ordered InTe0.5Se0.5 in Cm, -3.6% biaxial strain in the (001) plane, other dimensions held by PBE+D3(BJ) → mean in-plane normal stress in the tension-positive convention -3.131 GPa
La3YO6 in R-3, -3% biaxial strain in the (0001) plane, other dimensions held by PBE → mean in-plane normal stress in the tension-positive convention -8.884 GPa